Computed values

(010)-oriented CaH₂PbO₂Br₂ surface (Cm), slab thickness = 9.7 Å by DFT-LDA (remark: doubtful: it includes the strain energy of another functional's geometry) -> surface energy γ 0.56 J/m2